crystal, case, functional, remark, (+2/0) charge transition level above the VBM of amorphous In2O3 [eV], conduction band minimum of amorphous In2O3 minus the (+2/0) charge transition level [eV], (+2/0) charge transition level above the VBM of amorphous HfO2 [eV], conduction band minimum of amorphous HfO2 minus the (+2/0) charge transition level [eV]
"near-interfacial V_O in an amorphous HfO2/In2O3 bilayer, both layers amorphous", "within a-In2O3, 5.0 Å beyond interface 1, first shell of 4 In", HSE06, one site in one model; one charge is only metastable; the defect moves or rebonds away from this site; not converged with the cell's size; a lower structure may be missing; this method missed its lab check, 3.15, -1.11, 3.36, 2.19